According to DFT (r2SCAN), the (101) surface of ZrTiO4 (space group P21212) has a cation-site H₂O adsorption energy of -1.63 eV, a cation-site NH₃ adsorption energy of -1.66 eV and a relative energy of adsorption ΔEad(H₂O) − ΔEad(NH₃) at a surface metal or metalloid ion of 0.03 eV.
At the r2SCAN+U level, the (11-20) surface of SrBiFeTiO6 (space group R3) (remark: with the H2O split) shows a cation-site H₂O adsorption energy of -2.33 eV.
At the DFT (r2SCAN) level, the (010) surface plane of Li₂MnSi₄O₁₀ (space group P-1, #2) shows a cation-site H₂O adsorption energy of -1.07 eV, a cation-site NH₃ adsorption energy of -1.11 eV and a relative energy of adsorption ΔEad(H₂O) − ΔEad(NH₃) at a surface metal or metalloid ion of 0.04 eV.
At the r2SCAN+U level, the (100) surface plane of Ca₃Mn₂O₇ (space group Cmc2₁, #36) (remark: with the H2O split) shows a cation-site H₂O adsorption energy of -1.26 eV and a relative energy of adsorption ΔEad(H₂O) − ΔEad(NH₃) at a surface metal or metalloid ion of -0.64 eV.
According to r2SCAN+U, the (-111) surface plane of Li₂NiW₂O₈ (space group P-1, #2) has a cation-site H₂O adsorption energy of -0.94 eV, a cation-site CO adsorption energy of -0.33 eV and a relative energy of adsorption ΔEad(CO) − ΔEad(H₂O) at a surface metal or metalloid ion of 0.61 eV.
According to DFT (r2SCAN), the (0001) surface plane of LaHfSbO₆ (space group P312, #149) (remark: with the H2O split) has a cation-site H₂O adsorption energy of -1.78 eV and a relative energy of adsorption ΔEad(H₂O) − ΔEad(NH₃) at a surface metal or metalloid ion of -0.69 eV.
According to r2SCAN+U, the (310) surface plane of V₃O₅ (space group P2/c, #13) (on: cation) (remark: with the H2O split) has a cation-site H₂O adsorption energy of -1.69 eV and a relative energy of adsorption ΔEad(CO) − ΔEad(H₂O) at a surface metal or metalloid ion of 0.66 eV.
According to DFT (r2SCAN), the (11-2) surface plane of SrMn₄O₈ (space group C2/m, #12) has a cation-site H₂O adsorption energy of -1.11 eV and a cation-site NH₃ adsorption energy of -0.92 eV.
At the DFT (r2SCAN) level, the (0001) surface plane of La₄Zr₃O₁₂ (space group R-3, #148) shows a cation-site H₂O adsorption energy of -0.91 eV, a cation-site CO adsorption energy of -0.32 eV and a relative energy of adsorption ΔEad(CO) − ΔEad(H₂O) at a surface metal or metalloid ion of 0.59 eV.
At the r2SCAN+U level, the (1-22) surface of Zr15VO32 (space group P1) (remark: with the H2O split) shows a cation-site H₂O adsorption energy of -1.47 eV and a relative energy of adsorption ΔEad(CO) − ΔEad(H₂O) at a surface metal or metalloid ion of 1.01 eV.
At the r2SCAN+U level, the (001) surface plane of CaV₄O₉ (space group P4/n, #85) shows a cation-site H₂O adsorption energy of -0.87 eV, a cation-site CO adsorption energy of -0.33 eV and a relative energy of adsorption ΔEad(CO) − ΔEad(H₂O) at a surface metal or metalloid ion of 0.54 eV.
At the r2SCAN+U level, the (010) surface plane of NaV₂O₄ (space group Pmmn, #59) shows a cation-site H₂O adsorption energy of -1.10 eV, a cation-site NH₃ adsorption energy of -0.82 eV and a relative energy of adsorption ΔEad(H₂O) − ΔEad(NH₃) at a surface metal or metalloid ion of -0.28 eV.
At the r2SCAN+U level, the (-111) surface of Li2MnW2O8 (space group P-1) shows a cation-site H₂O adsorption energy of -0.91 eV, a cation-site CO adsorption energy of -0.32 eV and a relative energy of adsorption ΔEad(CO) − ΔEad(H₂O) at a surface metal or metalloid ion of 0.59 eV.
At the DFT (r2SCAN) level, the (101) surface plane of RbTl₃O₅ (space group Pnma, #62) (on: cation) shows a cation-site H₂O adsorption energy of -1.02 eV and a cation-site NH₃ adsorption energy of -0.68 eV.
At the DFT (r2SCAN) level, the (100) surface of Ba2Si3O8 (space group P21) shows a cation-site H₂O adsorption energy of -1.24 eV, a cation-site NH₃ adsorption energy of -0.90 eV and a relative energy of adsorption ΔEad(H₂O) − ΔEad(NH₃) at a surface metal or metalloid ion of -0.34 eV.
At the DFT (r2SCAN) level, the (100) surface plane of trirutile FeTa₂O₆ shows a cation-site H₂O adsorption energy of -1.31 eV, a cation-site NH₃ adsorption energy of -1.51 eV and a relative energy of adsorption ΔEad(H₂O) − ΔEad(NH₃) at a surface metal or metalloid ion of 0.20 eV.